Computed values

Task: estimate the DFT (r2SCAN) result for an added fluorine atom in amorphous WN (zero-point energy omitted, average of the model structures) (remark: not checked against measurements; a cell of the glass isn't fully settled; the settled glass's own saddles weren't calculated, which makes the barrier unsure; for H in metallic glasses such barriers are mostly above the measured ones; a learned potential made the glass).
Answer: per-atom activation energy of the permeation coefficient with F₂ gas as the reference state -0.06 eV

Task: estimate the DFT (r2SCAN) result for an added nitrogen atom in amorphous W₄N (in a single cell, highest saddle point of the easiest unbounded migration path, W neighbours at 1.91, 1.96, 2.03, 2.17 Å, ZPE-uncorrected) (remark: not checked against measurements; the glass itself settled at a saddle, which makes this unsure; exchange with the host's own atoms wasn't searched, and may be easier; for H in metallic glasses such barriers are mostly above the measured ones; a learned potential made the glass).
Answer: per-atom activation energy of the permeation coefficient with N₂ gas as the reference state 1.19 eV